Computed values

Within SG4, the point defect Mg_Ca⁰ in Au₂MgCa (space group P4/mmm, #123) (32-atom simulation cell, with respect to the elemental phases) (remark: doubtful: it includes the strain energy of another functional's geometry) is found to have an E_f of 0.5 eV.
A neutral Mo-on-Nb antisite (site 2 of 2) in TaNb2MoS8 (space group Pmm2) (24-atom cell, from the pure elements) was studied in rVV10, where its E_f equals 0.6 eV.
The point defect V_Ba⁰ (site 1 of 2) in YBa₃Sb₂O₉ (space group P-3m1, #164) (30-atom simulation cell, with respect to the elemental phases) was studied in r²SCAN (remark: doubtful), where its E_f equals 5.1 eV.
The point defect Ag_Mg⁰ in ZnAgMgSr (space group R3m, #160) (32-atom simulation cell, with respect to the elemental phases) was studied in SG4 (remark: doubtful: it includes the strain energy of another functional's geometry), where its E_f equals 0.1 eV.
The point defect Au_Ga⁰ in Ga₂Cu₅Au (space group I4/mmm, #139) (32-atom simulation cell, with respect to the elemental phases) was studied in HSE (remark: doubtful: it includes the strain energy of another functional's geometry), where its E_f equals 0.3 eV.
The point defect V_S⁰ (site 1 of 5) in ZnPb₅S₅Te (space group P1, #1) (24-atom simulation cell, with respect to the elemental phases) was studied in GGA-PBEsol, where its E_f equals 2.0 eV.
Within r2SCAN+rVV10, the point defect Pb_Sn⁰ (next to 3 Se) in SnPbSSe (space group Pm, #6) (32-atom simulation cell, with respect to the elemental phases) is found to have an E_f of -0.2 eV.
Within HSE, the point defect V_Ge⁰ (site 2 of 2) in AuSr₂Ge₃ (space group Fmmm, #69) (24-atom simulation cell, with respect to the elemental phases) (remark: doubtful: it includes the strain energy of another functional's geometry) is found to have an E_f of 1.6 eV.
Within vdW-DF-C09, a neutral In vacancy (next to 1 Ga and 3 Te) in InGaSeTe (space group R3m) (32-atom cell, from the pure elements) (remark: doubtful: it includes the strain energy of another functional's geometry) is found to have an E_f of 2.1 eV.
Within GGA-PBEsol, the point defect Vac_C⁰ (next to 1 Mo, 3 Ta and 2 V) in MoVTa₄C₄ (space group P-1, #2) (30-atom simulation cell, with respect to the elemental phases) is found to have an E_f of 0.5 eV.
Within vdW-DF3-opt2, the point defect V_Ta⁰ (site 2 of 2) in ordered TaWS₀.₅Se₃.₅ (space group P3m1, #156) (48-atom simulation cell, with respect to the elemental phases) (remark: doubtful: it includes the strain energy of another functional's geometry) is found to have an E_f of 3.7 eV.
Within rVV10, the point defect V_Hf⁰ in SnZr₂HfSe₈ (space group P-3m1, #164) (48-atom simulation cell, with respect to the elemental phases) (remark: doubtful: the cell, or its vacuum, may be too small for this result) is found to have an E_f of 6.0 eV.
Within r²SCAN, a neutral As interstitial in La2Co4Ge3As (space group P4mm) (30-atom cell, from the pure elements) is found to have an E_f of 2.7 eV.
The point defect Hᵢ⁰ in Al₃P₂As (space group P3m1, #156) (24-atom simulation cell, with respect to the elemental phases) was studied in SCAN (remark: doubtful: it includes the strain energy of another functional's geometry), where its E_f equals 2.2 eV.
The point defect Ag_Al⁰ (site 3 of 4) in Al₇Ag (space group P4/mmm, #123) (Al-rich limit, 32-atom supercell) was studied in DFT-LDA (remark: doubtful: it includes the strain energy of another functional's geometry), where its E_f equals 0.1 eV.
Within HSE, the point defect V_S⁰ (next to 3 Mo and 1 Y) in Chevrel-phase Mo₆YS₈ (30-atom simulation cell, with respect to the elemental phases) (remark: doubtful: it includes the strain energy of another functional's geometry) is found to have an E_f of 3.3 eV.